## glassy C83N7Si10 (3.096 g/cc)
r²SCAN+rVV10 results
remark: a learned potential made the glass; the glass is under strong stress; this method failed its lab check; its conductivities tend to be low
100 K thermal conductivity by the Allen-Feldman (AF) method: 0.428 W/mK
150 K thermal conductivity by the Allen-Feldman (AF) method: 0.790 W/mK
200 K thermal conductivity by the Allen-Feldman (AF) method: 1.14 W/mK
250 K thermal conductivity by the Allen-Feldman (AF) method: 1.46 W/mK
400 K thermal conductivity by the Allen-Feldman (AF) method: 2.11 W/mK
500 K thermal conductivity by the Allen-Feldman (AF) method: 2.36 W/mK

## glassy Si0.1C0.59H0.31 (1.977 g/cc)
r²SCAN+rVV10 results
remark: a learned potential made the glass
Young's modulus: 118.426 GPa
mean coordination number ⟨r⟩: 3.402
mean bond length ⟨d⟩: 1.608 Å
formation energy: 0.220 eV per atom
pressure (p): 2.865 GPa